Computed values

crystal, case, theory, remark, result
reaction Ni(tmeda)Cl* → Ni(tmeda)* + Cl* on Ni-terminated δ-Ni2Si(100) (axes b < a < c), tmeda: tetramethylethylenediamine, rev-vdW-DF2, this method missed its lab check; the top lies below the separated reactants or products, energy barrier for the surface reaction from the adsorbed initial state -0.03 eV
"loss of one N atom from adsorbed NH₂N to the Ru(101̄1) surface, leaving NH₂* and N*", -, optB88-vdW//rev-vdW-DF2, the same calculation in rev-vdW-DF2 missed its lab check, energy barrier for the surface reaction from the adsorbed initial state 0.50 eV
CH* → C* + H* on Mo(111), -, RPBE//rev-vdW-DF2, -, energy barrier for the surface reaction from the adsorbed initial state 0.78 eV
"reaction SiHF₃(a) → SiF₃(a) + H(a) on IrSi(011), Si termination, b < a < c axis convention", -, rev-vdW-DF2, this method missed its lab check, energy barrier for the surface reaction from the adsorbed initial state 0.08 eV; transition-state energy referenced to the vapor-phase reactant -0.16 eV
the reaction CO2* → CO* + O* on Ir(111) precovered with 9.7 O per nm², 1.03 nm² cell, rev-vdW-DF2, "this method missed its lab check on clean surfaces' barriers; the layer rearranges into a higher form than its reference, and a lower one may exist; the search may have missed a lower arrangement of the layer", energy barrier for the surface reaction from the adsorbed initial state 1.85 eV; reverse reaction barrier with respect to separately adsorbed products 0.81 eV; transition-state energy referenced to the vapor-phase reactant 1.64 eV; difference in gas-referenced transition-state energy between the covered and clean surfaces (covered − clean) 1.32 eV
decomposition of surface-bound CH₃C(C)CCH₂ to CH₃CC* and CH₂C* on Ru/Si-terminated CsCl-type RuSi (110), -, rev-vdW-DF2, this method missed its lab check, energy barrier for the surface reaction from the adsorbed initial state 1.13 eV
dissociation of adsorbed AlH(CH₃)I into adsorbed AlHI and CH₃ on the Al-terminated Al₃Ti(110) surface, -, RPBE//rev-vdW-DF2, -, energy barrier for the surface reaction from the adsorbed initial state 0.41 eV; transition-state energy referenced to the vapor-phase reactant -0.80 eV
the reaction Al(acac)* → Al* + acac* on Rh(211), acac: acetylacetonate, optB88-vdW//rev-vdW-DF2, the same calculation in rev-vdW-DF2 missed its lab check, energy barrier for the surface reaction from the adsorbed initial state 1.70 eV
the reaction AlHCl2* → AlCl2* + H* on Al/Ir-terminated IrAl(110), -, r2SCAN+rVV10//rev-vdW-DF2, the same calculation in rev-vdW-DF2 missed its lab check; a bond is so stretched that an adsorbate may be little more than its pieces, energy barrier for the surface reaction from the adsorbed initial state 0.21 eV
the reaction CCNH2* → CCNH* + H* on Ni/Si-terminated NiSi(111), -, RPBE//rev-vdW-DF2, -, energy barrier for the surface reaction from the adsorbed initial state 1.09 eV
reaction Al(CH3CH(CH2)CH3)2(CH2CHCH2)* → Al(CH3CH(CH2)CH3)(CH2CHCH2)* + CH3CH(CH2)CH3* on Al/Co-terminated CoAl(110), -, r2SCAN+rVV10//rev-vdW-DF2, the same calculation in rev-vdW-DF2 missed its lab check; a bond is so stretched that an adsorbate may be little more than its pieces; the program warned about an electronic state; the slab's lower magnetic state isn't used, energy barrier for the surface reaction from the adsorbed initial state 0.24 eV
surface reaction SiCl₂OC(CH₃)(CHC(CH₃)(O))(ads) → acac(ads) + SiCl₂(ads) on CoSi₂(111) with Si termination, acac: acetylacetonate, rev-vdW-DF2, this method missed its lab check, energy barrier for the surface reaction from the adsorbed initial state 0.63 eV
the reaction AlCl3I* → AlCl2I* + Cl* on Al-terminated γ-TiAl(110), -, optB88-vdW//rev-vdW-DF2, "the same calculation in rev-vdW-DF2 missed its lab check; only an estimate, as no saddle converged", energy barrier for the surface reaction from the adsorbed initial state 0.69 eV
dissociation of adsorbed CH₃NCH into adsorbed CH₃N and CH on the Al-terminated RuAl(100) surface, -, rev-vdW-DF2, this method missed its lab check, energy barrier for the surface reaction from the adsorbed initial state 1.43 eV
the reaction MoCl5* → MoCl4* + Cl* on Mo/N-terminated β-Mo2N(001), -, r2SCAN+rVV10//rev-vdW-DF2, the same calculation in rev-vdW-DF2 missed its lab check; may include the slab's own magnetism; it probably has a faster way to split, energy barrier for the surface reaction from the adsorbed initial state 0.34 eV; transition-state energy referenced to the vapor-phase reactant -7.20 eV
the reaction CH2CHCH2O* → CH2CHCHO* + H* on Cu(111), -, optB88-vdW//rev-vdW-DF2, the same calculation in rev-vdW-DF2 missed its lab check, energy barrier for the surface reaction from the adsorbed initial state 0.99 eV
dissociation of adsorbed AlH(CH₃)Cl into adsorbed Al(CH₃)Cl and H on the Al/Ni-terminated NiAl(110) surface, -, optB88-vdW//rev-vdW-DF2, the same calculation in rev-vdW-DF2 missed its lab check, energy barrier for the surface reaction from the adsorbed initial state 0.10 eV; transition-state energy referenced to the vapor-phase reactant -1.78 eV
cleavage of CHCHCHCC* into CHCHCH* and C2* on PtSi(011) terminated by Si (axis convention b < a < c), -, RPBE//rev-vdW-DF2, the surface itself rearranges, energy barrier for the surface reaction from the adsorbed initial state 2.22 eV
"loss of one Cl atom from adsorbed SiClCH₂CHCH₂ to the surface, forming SiCH₂CHCH₂* and Cl*, on Si-terminated NiSi₂(111)", -, r2SCAN+rVV10//rev-vdW-DF2, the same calculation in rev-vdW-DF2 missed its lab check, energy barrier for the surface reaction from the adsorbed initial state 0.69 eV
the reaction CH3CH* → CH3C* + H* on Co(0001), -, rev-vdW-DF2, this method missed its lab check, energy barrier for the surface reaction from the adsorbed initial state 0.08 eV
"loss of one F atom from adsorbed SiHF₃ to the surface, forming SiHF₂* and F*, on Si-terminated NbSi₂(101̄2)", -, RPBE//rev-vdW-DF2, -, energy barrier for the surface reaction from the adsorbed initial state 0.56 eV; transition-state energy referenced to the vapor-phase reactant 0.63 eV
the reaction CCHCHCHCC* → CHCHCHC* + C2* on Si-terminated tetragonal WSi2(112), -, optB88-vdW//rev-vdW-DF2, the same calculation in rev-vdW-DF2 missed its lab check, energy barrier for the surface reaction from the adsorbed initial state 1.75 eV
reaction Ta((CH3)3CN)(N(CH3)2)3* → Ta((CH3)3CN)(CH3NCH2)(N(CH3)2)2* + H* on Al-terminated Al3Ta(110), -, rev-vdW-DF2, "this method missed its lab check; the barrier may be too low, as DFT didn't follow the whole path", energy barrier for the surface reaction from the adsorbed initial state 1.22 eV; transition-state energy referenced to the vapor-phase reactant -1.35 eV
reaction Al(CH3CH(CH2)CH3)Cl* → AlCl* + CH3CH(CH2)CH3* on Al-terminated θ-CuAl2(001), -, r2SCAN+rVV10//rev-vdW-DF2, the same calculation in rev-vdW-DF2 missed its lab check, energy barrier for the surface reaction from the adsorbed initial state 0.70 eV
"loss of one H atom from adsorbed Si₂H₆ to the W(110) surface, leaving SiH₃SiH₂* and H*", -, RPBE//rev-vdW-DF2, an adsorbate has partly split; it probably has a faster way to split; further bonds break past the saddle, energy barrier for the surface reaction from the adsorbed initial state 0.03 eV
the reaction TaNBr2* → TaNBr* + Br* on N-terminated ε-TaN(10-11), -, RPBE//rev-vdW-DF2, -, energy barrier for the surface reaction from the adsorbed initial state 0.38 eV
"loss of one H atom from adsorbed SiH₂I to the surface, forming SiHI* and H*, on Si-terminated Mo₃Si(110)", -, RPBE//rev-vdW-DF2, -, energy barrier for the surface reaction from the adsorbed initial state 0.29 eV
CCN(ads) → C2(ads) + N(ads) on Si-terminated tetragonal MoSi₂(112), -, optB88-vdW//rev-vdW-DF2, the same calculation in rev-vdW-DF2 missed its lab check; a much lower path may exist, energy barrier for the surface reaction from the adsorbed initial state 1.70 eV
dissociation of adsorbed Sc(CH₃NCH₂) into adsorbed Sc and adsorbed CH₃NCH₂ on the mixed Al/Sc-terminated Al₃Sc(111) surface, -, r2SCAN+rVV10//rev-vdW-DF2, the same calculation in rev-vdW-DF2 missed its lab check; the saddle is mainly another motion than the bond's breaking, energy barrier for the surface reaction from the adsorbed initial state 1.04 eV
"loss of one H atom from adsorbed Si₃H₈ to the surface, forming SiH₃SiHSiH₃* and H*, on Si-terminated TaSi₂(101̄2)", -, optB88-vdW//rev-vdW-DF2, "the same calculation in rev-vdW-DF2 missed its lab check; the barrier may be too low, as DFT didn't follow the whole path; it probably has a faster way to split", energy barrier for the surface reaction from the adsorbed initial state 0.35 eV; transition-state energy referenced to the vapor-phase reactant -0.67 eV
dissociation of adsorbed CH₂NH₂ into adsorbed CHNH₂ and H on the Co/Si-terminated CoSi(100) surface, -, r2SCAN+rVV10//rev-vdW-DF2, "the same calculation in rev-vdW-DF2 missed its lab check; the barrier may be too low, as DFT didn't follow the whole path; the slab's lower magnetic state isn't used", energy barrier for the surface reaction from the adsorbed initial state 1.06 eV
surface step cyclo[CH₂CH₂CH₂CHCH]* → cyclo[CH₂CH₂CHCHCH]* + H* on the Si-terminated C54-TiSi₂(111) surface, -, r2SCAN+rVV10//rev-vdW-DF2, the same calculation in rev-vdW-DF2 missed its lab check, energy barrier for the surface reaction from the adsorbed initial state 1.07 eV; transition-state energy referenced to the vapor-phase reactant 0.20 eV